First-principles data

Formula	Space group	Case	Method	Typical Al–Al nearest-neighbor distance [Å]	Typical interatomic distance from aluminum to the closest niobium atom [Å]	Typical Nb–Nb nearest-neighbor distance [Å]
AlNb3	Pm-3n	random distribution of Nb on the Al sublattice, 6.2 defects per 100 lattice sites, i.e. 25% of the Al sublattice	DFT-PBEsol	4.45	2.87	2.59